[r2SCAN+U+rVV10] YCoTiI7 (C2/m): volume = 38.1 Å³/atom
[r2SCAN+rVV10] SnRh2ZnO6 (C2/m, no. 12): formation energy = -1.36 eV/atom
[r2SCAN+rVV10] Y2TaTe5 (P-1): volume = 31.2 Å³/atom
[r2SCAN+U] CrSbO3 (Pnma): largest atomic moment = 2.44 μB, magnetisation = 0.00 T, lead of parallel spins over the best other order = -4 meV per magnetic atom
[r2SCAN] Mn2Ba2O5 (C2, no. 5), (110) surface (remark: may be polar): surface energy = 1.01 J/m2
[r2SCAN] MoCu3O6 (Ia-3, no. 206): volume = 10.8 Å³/atom
[r2SCAN+rVV10] BaYAuSe3 (P21/m): bulk modulus = 49 GPa
[r2SCAN] AlBe2O2N (R3m, no. 160): density = 3.38 g/cm³, energy above competing phases = 104 meV/atom, cohesive energy = 6.03 eV/atom
[r2SCAN] Ta5LaN4 (I-4m2, no. 119): formation energy = -1.07 eV/atom
[r2SCAN] MoGaO4 (I4_1/a, no. 88): density = 6.58 g/cm³, energy above competing phases = 128 meV/atom, cohesive energy = 5.28 eV/atom
[r2SCAN] ordered Hf0.25Zr0.75O2 (P-1, no. 2), (112) surface: surface energy = 1.18 J/m2
[PBEsol+DMFT at 600 K with a fixed double counting, paramagnetic] NiCoFe2 (P4/mmm, no. 123), double counting: fixed, bands: pbesol, kelvin: 600: paramagnet's gap by DMFT = 0.0 eV, paramagnet's largest lasting local moment along one axis by DMFT = 2.43 μB, largest instantaneous local moment along one axis by DMFT = 2.69 μB